Sc2Zr2Ag [I4/mmm] by hybrid DFT (HSE06) (remark: doubtful: it includes the strain energy of another functional's geometry) => formation energy -0.07 eV/atom
YTiZr [P3m1] by SevenNet-l3i5 (machine-learned potential) => modulus of rigidity (Hill average) 7.93 GPa, isotropic Young's modulus in the Voigt–Reuss–Hill (VRH) scheme 22.93 GPa, C11 89.89 GPa, C12 62.48 GPa, C13 59.78 GPa, C33 94.76 GPa
MoZnAl2 [I4/mmm] by DFT (PBEsol) (remark: doubtful) => resistivity ρ at 300 K 15.5 uOhm cm
BaScZn2Ge2 [P-3m1] by DFT (r2SCAN) => resistivity ρ at 300 K 84.3 uOhm cm
Ca2Au3Si [R-3m] by DFT (PBEsol) => C33 151.4 GPa, C44 34.00 GPa, intraband plasma frequency ω_p (isotropic average) 5.504 eV, intraband plasma frequency ω_p (E ∥ ab) 5.048 eV, Drude ħω_p (c-axis component) 6.318 eV, ρ × λ (directional average) 13.75 10⁻¹⁶ Ω m²
Ca2VO3 [Immm] by r²SCAN+D3(BJ) (remark: doubtful) => direction-averaged hole mass m_h (harmonic mean) 4.797 mₑ
Ge2SSe2Te [P3m1] by DFT (r2SCAN) (remark: doubtful: it includes the strain energy of another functional's geometry) => formation energy -0.08 eV/atom
ordered Zn0.5Hg0.5Se0.5S0.25Te0.25 [Pm] by PBE0 => theoretical band gap 1.32 eV